Within r²SCAN+rVV10, tetragonal HfO$_2$:Sc,P (P42/nmc, 3.12% Sc and 3.12% P relative to all cations) (zero external stress, random alloy modelled by one Hf$_{30}$ScPO$_{64}$ SQS) (remark: the cell is held, and may deform if free) is found to have an average Z*$_{Born}$(Sc) of 3.98 e, an average Z*$_{Born}$(Hf) of 5.25 e, an average Z*$_{Born}$(P) of 4.09 e and an average Z*$_{Born}$(O) of -2.59 e.